First-principles data

Cu3Hf5 (P4/mmm, No. 123) | r2SCAN, harmonic | highest zone-centre mode frequency from r²SCAN, neglecting LO–TO splitting 160 cm⁻¹ | frequency of the leading phonon instability in r²SCAN (negative, 0 if no mode is unstable) -29 cm⁻¹ | r2SCAN frequency of the lowest optical mode at Γ (negative values denote imaginary frequencies) 46 cm⁻¹ | highest frequency in the r²SCAN phonon dispersion 174 cm⁻¹ | softest cell-doubling zone-boundary phonon in r2SCAN (imaginary frequencies given as negative) -29 cm⁻¹
PtSc4Zn3 (Pmmm, No. 47) | r2SCAN, harmonic | highest zone-centre mode frequency from r²SCAN, neglecting LO–TO splitting 253 cm⁻¹ | frequency of the leading phonon instability in r²SCAN (negative, 0 if no mode is unstable) -18 cm⁻¹ | r2SCAN frequency of the lowest optical mode at Γ (negative values denote imaginary frequencies) 31 cm⁻¹ | highest frequency in the r²SCAN phonon dispersion 272 cm⁻¹ | softest cell-doubling zone-boundary phonon in r2SCAN (imaginary frequencies given as negative) -18 cm⁻¹
V2F7 (Imma) | harmonic phonons (r2SCAN, with PBEsol+U's Born charges) | highest zone-centre mode frequency from r²SCAN, neglecting LO–TO splitting 773 cm⁻¹ | frequency of the leading phonon instability in r²SCAN (negative, 0 if no mode is unstable) -233 cm⁻¹ | r2SCAN frequency of the lowest optical mode at Γ (negative values denote imaginary frequencies) -14 cm⁻¹ | highest frequency in the r²SCAN phonon dispersion 821 cm⁻¹ | softest cell-doubling zone-boundary phonon in r2SCAN (imaginary frequencies given as negative) -233 cm⁻¹
KO3Pa (Pm-3m, No. 221) | r2SCAN, harmonic | highest zone-centre mode frequency from r²SCAN, neglecting LO–TO splitting 439 cm⁻¹ | frequency of the leading phonon instability in r²SCAN (negative, 0 if no mode is unstable) -45 cm⁻¹ | r2SCAN frequency of the lowest optical mode at Γ (imaginary modes shown as negative) 106.9 cm⁻¹ | highest frequency in the r²SCAN phonon dispersion 825 cm⁻¹ | softest cell-doubling zone-boundary phonon in r2SCAN (imaginary frequencies given as negative) -45 cm⁻¹ | octahedral tilt mode frequency (r2SCAN, negative if imaginary) -45 cm⁻¹
BPt8Si2 (C2/m, No. 12) | r2SCAN, harmonic | highest zone-centre mode frequency from r²SCAN, neglecting LO–TO splitting 491 cm⁻¹ | frequency of the leading phonon instability in r²SCAN (negative, 0 if no mode is unstable) -63 cm⁻¹ | r2SCAN frequency of the lowest optical mode at Γ (negative values denote imaginary frequencies) -42 cm⁻¹ | highest frequency in the r²SCAN phonon dispersion 504 cm⁻¹ | softest cell-doubling zone-boundary phonon in r2SCAN (imaginary frequencies given as negative) -63 cm⁻¹
In2O7V2 (C2/m, No. 12) | harmonic phonons (r2SCAN, with PBEsol+U's Born charges) | highest zone-centre mode frequency from r²SCAN, neglecting LO–TO splitting 789 cm⁻¹ | softest cell-doubling zone-boundary phonon in r2SCAN (imaginary frequencies given as negative) 58 cm⁻¹ | frequency of the leading phonon instability in r²SCAN (negative, 0 if no mode is unstable) 0 cm⁻¹ | highest frequency in the r²SCAN phonon dispersion 866 cm⁻¹ | r2SCAN phonon frequency averaged over all modes 365 cm⁻¹ | first phonon band gap edge ratio from r2SCAN (upper/lower, 1 when there is no gap) 1
perovskite lanthanum yttriate | r2SCAN, harmonic | highest zone-centre mode frequency from r²SCAN, neglecting LO–TO splitting 608 cm⁻¹ | frequency of the leading phonon instability in r²SCAN (negative, 0 if no mode is unstable) -15 cm⁻¹ | r2SCAN frequency of the lowest optical mode at Γ (negative values denote imaginary frequencies) 64 cm⁻¹ | highest frequency in the r²SCAN phonon dispersion 612 cm⁻¹ | softest cell-doubling zone-boundary phonon in r2SCAN (imaginary frequencies given as negative) -15 cm⁻¹
Ge2LaLi4 (P42/mnm, No. 136) | r2SCAN, harmonic | highest zone-centre mode frequency from r²SCAN, neglecting LO–TO splitting 408 cm⁻¹ | r2SCAN frequency of the lowest optical mode at Γ (negative values denote imaginary frequencies) 63 cm⁻¹ | highest frequency in the r²SCAN phonon dispersion 418 cm⁻¹ | softest cell-doubling zone-boundary phonon in r2SCAN (imaginary frequencies given as negative) 16 cm⁻¹
Ag3SbO4 (P4122) | r2SCAN, harmonic | highest zone-centre mode frequency from r²SCAN, neglecting LO–TO splitting 632 cm⁻¹ | frequency of the leading phonon instability in r²SCAN (negative, 0 if no mode is unstable) -23 cm⁻¹ | r2SCAN frequency of the lowest optical mode at Γ (negative values denote imaginary frequencies) -23 cm⁻¹ | highest frequency in the r²SCAN phonon dispersion 635 cm⁻¹ | softest cell-doubling zone-boundary phonon in r2SCAN (imaginary frequencies given as negative) -18 cm⁻¹